When a (010)-oriented perovskite NdNiO₃ surface (Pnma, no. 62) is calculated with DFT-r2SCAN, the surface energy is 1.8 J/m².
When the (111) surface of V6IrAl (Pm-3) is calculated with DFT-r2SCAN, the surface energy is 2.9 J/m².
When the (310) surface of tetragonal Fe3B (I-4) is calculated with DFT-r2SCAN, the surface energy is 2.6 J/m².
When a (110)-oriented Gd₄Mo₄O₁₁ surface (Pbam, no. 55) is calculated with DFT-r2SCAN (remark: may be polar), the surface energy is 1.6 J/m².
We ran r2SCAN+rVV10 on a (012)-oriented PbCu₂S₂ surface (Pnma, no. 62) and found that its surface energy is 0.6 J/m².
We ran DFT-r2SCAN on a (011̄)-oriented Ca₇BiZr₈(BO₃)₁₆ surface (P1̄, no. 2) (remark: may be polar) and found that its surface energy is 0.7 J/m².
We ran DFT-r2SCAN on the (110) surface of Cu6ScO8 (Fm-3m) and found that its surface energy is 1.0 J/m².
We ran DFT-r2SCAN on a (100)-oriented Hf₂Ti₃Si₄ surface (P2₁/c, no. 14) and found that its surface energy is 2.1 J/m².
When the (110) surface of GeSeS (I212121) is calculated with r2SCAN+rVV10, the surface energy is 0.5 J/m².
We ran DFT-r2SCAN on the (001) surface of V2Ru (I4/mmm) and found that its surface energy is 3.2 J/m².
When a (112̄2)-oriented ScPd₆Si₄ surface (P6̄m2, no. 187) is calculated with DFT-r2SCAN, the surface energy is 1.4 J/m².
We ran DFT-r2SCAN on the (110) surface of HfCuGeAs (P4/nmm) and found that its surface energy is 1.4 J/m².
We ran r2SCAN+rVV10 on the (100) surface of Zn2SnSiN4 (Pc) and found that its surface energy is 2.1 J/m².
When a (101̄3)-oriented B82-Zr₂Al surface (P6₃/mmc, no. 194) is calculated with r2SCAN+rVV10, the surface energy is 2.1 J/m².
When a (101̄0)-oriented HgCd₄Se₅ surface (P3m1, no. 156) is calculated with r2SCAN+rVV10, the surface energy is 0.4 J/m².
When the (100) surface plane of CdTe (cadmium telluride) is calculated with r2SCAN+rVV10, the surface energy is 0.4 J/m².